Computed values

| Compound | Symmetry | Case | Theory | Remark | Surface formation energy [J/m2] | lab value |
|---|---|---|---|---|---|---|
| bcc Fe | Im-3m | (001) surface, 14.2 Å film | EAM (force field) | - | 1.79 | Fe (δ, Im-3m): mean surface energy = 1.91 J/m² (at melting point, in argon, zero creep) |
| PtAu | P4/mmm | (110) facet, 6.0 Å thick film | GGA-PBE | - | 1.32 | - |
| RuO2 | P42/mnm | (001) surface, 6.2 Å film | r²SCAN | - | 1.97 | - |
| rock-salt LiH | - | (110) facet, 4.2 Å thick film | GGA-PBE | - | 0.77 | - |
| PdAu | P-6m2 | (11-20) facet, 4.2 Å thick film | GGA-PBE | doubtful: it includes the strain energy of another functional's geometry | 1.27 | - |
| beta-HgS | F-43m | (110) facet, 22.9 Å thick film | GGA-PBEsol | - | 0.24 | - |
| YInN2 | I41/amd | (001) surface, 9.4 Å film | LDA | doubtful: it includes the strain energy of another functional's geometry | 1.35 | - |
| Na2MgSn | P6_3/mmc | (10-10) facet, 8.7 Å thick film | GGA-PBE | - | 0.68 | - |